DFT results

compound & space group & case & functional & remark & result \\
\hline
PdNi$_2$Co$_2$As (010) surface & Cmcm & - & PBEsol & - & WF 4.44 eV \\
Cu3MgSi4O12 & P21 & - & r2SCAN+U & the magnetic order is undecided & net spin moment 0.00 Bohr magnetons per atom \\
CuTa$_2$B$_2$ & C2/m & - & r2SCAN & - & atomic volume 11.3 A^3/atom \\
manganous oxide & P4$_2$/mnm & - & r2SCAN+U & not an altermagnet & current spin polarization along the optimal direction 0.00 %; largest altermagnetic splitting between spin-up and spin-down bands 0.00 eV; mean altermagnetic spin-splitting energy ⟨ΔE⟩ 0.000 eV \\
Co5Ni & P-3m1 & (01-12) surface & r2SCAN & - & E$_{surf}$ 2.45 J/m^2 \\
Pd$_2$ZnSiO$_5$ & P2/m & - & r2SCAN & - & net spin moment 0.00 Bohr magnetons per atom \\
VHgTe$_2$ & P6$_3$/mmc & - & r2SCAN & - & formation energy per atom -0.29 eV atom⁻¹ \\
Sc$_3$FeO$_6$ & R3 & - & r2SCAN+U & - & net spin moment 0.00 Bohr magnetons per atom \\